Simulation summary

Formula; Space group; Case; Functional; Remark; Electronic DOS in a window of about ±0.4 eV centered on the Fermi energy [states/eV per atom]
WSiC2; P63mc; point defect Ga(Si), 25% Ga; GGA-PBE; -; 0.424
Mg4AlSb; R-3m; point defect V(Sb)^0, 24-atom cell; SCAN; doubtful; 0.290